D88 Zr$_{5}$Si$_{3}$, silicon-site tin, on 1 of 12 sublattice sites | r²SCAN | lattice parameter a 8.034 Å | c-axis lattice parameter 5.595 Å | mean distance between the dopant and its 11 nearest neighbours 3.006 Å | relative change in volume per atom 1.551 %
AgNi2AsO6 (R3), Pb substituting for Ag, 1 in 4 | AM05 (remark: doubtful: it includes the strain energy of another functional's geometry) | ΔE$_{sub}$ -1.2 eV
tetragonal Fe$_{2}$B (I4/mcm, no. 140) | PBEsol+DMFT | maximum dynamically screened moment of a d shell in the paramagnetic state 1.066 μ_B | largest equal-time local magnetic moment of any d shell 2.023 μ_B
orthorhombic Ba$_{3}$Sr$_{2}$Ca (Cmmm, no. 65) | optB88-vdW (remark: doubtful: it includes the strain energy of another functional's geometry) | ΔE$_{f}$ 0.0 eV/atom
Heusler MnCo$_{2}$Si, manganese-site arsenic, on 1 of 8 sublattice sites | PBEsol+DMFT | maximum dynamically screened moment of a d shell in the paramagnetic state 3.351 μ_B | largest equal-time local magnetic moment of any d shell 3.539 μ_B
monoclinic Cu$_{2}$CdGeSTe$_{3}$ (Cm, no. 8), tellurium-site bromine (site 1 of 2), on 1 of 12 sublattice sites | optB88-vdW | calculated largest gap near E$_{F}$ 0.263 eV | calculated ε(lowest unoccupied) − ε(highest occupied) 0.000 eV
orthorhombic Rb$_{2}$RhCo$_{2}$S$_{4}$ (Fmmm, no. 69), cobalt-site iron, on 1 of 8 sublattice sites | vdW-DF-cx | cell spin magnetic moment 13 μ_B | highest spin magnetic moment among all atomic sites 2.206 μ_B
LuZnSn2, (100) film, about 8 Å thick, with Y for the outermost Lu | SG4 | work function 3.7 eV
hexagonal Pt$_{13}$Ag$_{3}$ (P$\bar{6}$m2, no. 187) | HSE03 | average DOS within approximately ±0.4 eV of the Fermi level 0.817 states/eV per atom
Sc3PdNi2 (P4/mmm), (110) surface, 4.5 Å film | PET-OMat-S (machine-learned potential) | γ$_{surf}$ 1.1 J m⁻²
orthorhombic MgZnO$_{2}$(010) slab (Pmc2$_{1}$, no. 26), slab thickness = 5.6 Å | r²SCAN | IP 5.5 eV
orthorhombic RuRh$_{5}$Al$_{6}$(001) slab (Immm, no. 71), slab thickness = 12.6 Å | MGGAC | work function 4.8 eV